[Cr(C6H6O7)(H2O)4]⁺ dissolved in water (octahedral, quartet, ligand bound by 1 alcohol O and 1 carboxyl O, protonated at carboxyl O ×2; ligand, in any protonation state: citrate) was studied in ωB97M-V/SMD//B3LYP-D4 with no outer waters, where its HOMO energy level (E_HOMO) equals -9.584 eV, its LUMO energy (may be a diffuse state) equals 0.464 eV, its gas-to-solution transfer energy (continuum solvent model) equals -411.4 kJ mol⁻¹ and its dipole moment (origin at the center of mass) equals 18.75 D.

Within ωB97M-V/SMD//B3LYP-D4 with no outer waters, aqueous [Rh(NH3)(OH)(H2O)4]²⁺ (octahedral, singlet) is found to have a HOMO energy level (E_HOMO) of -10.009 eV, a LUMO energy (may be a diffuse state) of 0.064 eV, a gas-to-solution transfer energy (continuum solvent model) of -958.6 kJ mol⁻¹ and a dipole moment (origin at the center of mass) of 7.33 D.

aqueous [Ce(SO4)(H2O)7]²⁺ (tricapped trigonal prismatic, singlet, ligand bound by 2 sulfuryl O; ligand, in any protonation state: sulfate) was studied in ωB97M-V/SMD//B3LYP-D4 with no outer waters, where its HOMO energy level (E_HOMO) equals -10.841 eV, its LUMO energy (may be a diffuse state) equals -2.971 eV, its gas-to-solution transfer energy (continuum solvent model) equals -1174.5 kJ mol⁻¹ and its dipole moment (origin at the center of mass) equals 32.45 D.

the [Rh(C2H3N3)(OH)(H2O)4]2+ cation in aqueous media (octahedral, singlet, ligand bound by 1 ring N, protonated at ring N; ligand, in any protonation state: 1,2,4-triazole) was studied in ωB97M-V/SMD//B3LYP-D4 with no outer waters, where its HOMO energy level (E_HOMO) equals -10.106 eV, its LUMO energy (may be a diffuse state) equals 0.057 eV, its gas-to-solution transfer energy (continuum solvent model) equals -871.3 kJ mol⁻¹ and its dipole moment (origin at the center of mass) equals 7.43 D.

the monoanion [Mn(C2H5O7P2)(H2O)4]⁻ in water solution (octahedral, sextet, ligand bound by 2 phosphoryl O, protonated at alcohol O and phosphoryl O; ligand, in any protonation state: 1-hydroxyethane-1,1-diphosphonate) was studied in ωB97M-V/SMD//B3LYP-D4 with no outer waters, where its HOMO energy level (E_HOMO) equals -8.784 eV, its LUMO energy (may be a diffuse state) equals 0.581 eV, its gas-to-solution transfer energy (continuum solvent model) equals -509.6 kJ mol⁻¹ and its dipole moment (origin at the center of mass) equals 24.79 D.

Within ωB97M-V/SMD//B3LYP-D4 with no outer waters, the [La(C2H7O7P2)(H2O)7]2+ cation in aqueous media (capped square antiprismatic, singlet, ligand bound by 2 phosphoryl O, protonated at alcohol O and phosphoryl O ×3; ligand, in any protonation state: 1-hydroxyethane-1,1-diphosphonate) is found to have a HOMO energy level (E_HOMO) of -10.357 eV, a LUMO energy (may be a diffuse state) of 0.296 eV, a gas-to-solution transfer energy (continuum solvent model) of -892.0 kJ mol⁻¹ and a dipole moment (origin at the center of mass) of 17.00 D.

Within ωB97M-V/SMD//B3LYP-D4 with no outer waters, [CeCl2(OH)(H2O)4]⁺ dissolved in water (singlet complex with a pentagonal-bipyramidal structure) is found to have a HOMO energy level (E_HOMO) of -10.398 eV, a LUMO energy (may be a diffuse state) of -1.742 eV, a gas-to-solution transfer energy (continuum solvent model) of -422.5 kJ mol⁻¹ and a dipole moment (origin at the center of mass) of 14.92 D.

Within ωB97M-V/SMD//B3LYP-D4 with no outer waters, [Ba(H3SiO4)(H2O)8]⁺ dissolved in water (capped square antiprismatic, singlet, ligand bound by 1 OH, protonated at O ×2 and coordinated O; ligand, in any protonation state: silicate) is found to have a HOMO energy level (E_HOMO) of -10.348 eV, a LUMO energy (may be a diffuse state) of 0.244 eV, a gas-to-solution transfer energy (continuum solvent model) of -381.2 kJ mol⁻¹ and a dipole moment (origin at the center of mass) of 20.45 D.